[RPBE+D3] ordered As₂S₁.₅Se₁.₅, V_S⁰ center (site 2 of 3) in a sheet, 30-atom host supercell, chemical potentials taken from the elemental phases (remark: doubtful: it includes the strain energy of another functional's geometry): energy of formation = 1.1 eV
[rev-vdW-DF2] Si₃CGe₂ in P3m1, Cuᵢ⁰ center, 36-atom host supercell, chemical potentials taken from the elemental phases (remark: doubtful: it includes the strain energy of another functional's geometry): energy of formation = -0.8 eV
[PBEsol] MoAlB MAB phase in Cmcm, V_Mo⁰ center, 30-atom host supercell, chemical potentials taken from the elemental phases: energy of formation = 2.9 eV
[PBE+D3(BJ)] ordered WSe₁.₇₅Te₀.₂₅ in P3m1, Teᵢ⁰ center, 36-atom host supercell, chemical potentials taken from the elemental phases: energy of formation = 2.9 eV
[MACE-MPA-0 (machine-learned potential)] GaAlP2 in P3m1, neutral P-on-Al antisite, 36-atom cell, from the pure elements: energy of formation = 2.5 eV
[PBE+D3(BJ)] ordered In₀.₇₅Ga₀.₂₅Se in P3m1, V_Ga⁰ center (site 2 of 2), 48-atom host supercell, chemical potentials taken from the elemental phases: energy of formation = 2.1 eV
[SevenNet-l3i5 (machine-learned potential)] ordered W₀.₅Mo₀.₅Te₂ in P-6m2, V_Te⁰ center (next to 3 Mo), 24-atom host supercell, chemical potentials taken from the elemental phases (remark: doubtful: it includes the strain energy of another functional's geometry): energy of formation = 2.0 eV
[LDA] GeSb₂SeTe₃ in R3m, V_Se⁰ center, 28-atom host supercell, chemical potentials taken from the elemental phases (remark: doubtful: it includes the strain energy of another functional's geometry): energy of formation = 1.8 eV
[PBE+D4] aluminium arsenide in I-4m2, Alᵢ⁰ center, biaxially strained by -1% in the (001) plane, supercell of 32 atoms, aluminum-rich (remark: doubtful: it includes the strain energy of another functional's geometry): energy of formation = 3.4 eV
[PBEsol] BiSbSTe₂, Sb_Te⁰ center (next to 2 Bi and 1 Sb) in a sheet, 20-atom host supercell, chemical potentials taken from the elemental phases (remark: doubtful): energy of formation = 1.3 eV
[PBEsol] rock-salt zirconium monocarbide in Fm-3m, Nᵢ⁰ center, 32-atom supercell, C-rich conditions: energy of formation = 2.8 eV
[PBEsol] CdZnIn₄O₈ in F-43m, Liᵢ⁰ center, 28-atom host supercell, chemical potentials taken from the elemental phases (remark: doubtful): energy of formation = -0.5 eV
[MACE-MPA-0 (machine-learned potential)] HfSnO4 in P21/m, neutral O vacancy (next to 1 Hf and 3 Sn), 24-atom cell, from the pure elements: energy of formation = 3.9 eV
[LDA] tin(IV) nitride in P31c, V_Sn⁰ center (site 1 of 2), 28-atom supercell, N-rich conditions (remark: doubtful: it includes the strain energy of another functional's geometry): energy of formation = 9.3 eV
[PBE] NbPS in Immm, V_P⁰ center, 30-atom host supercell, chemical potentials taken from the elemental phases (remark: doubtful: it includes the strain energy of another functional's geometry): energy of formation = 1.2 eV
[PBE] GaAl3O6 in R3, neutral Al vacancy (site 3 of 3), 70-atom cell, from the pure elements: energy of formation = 11.7 eV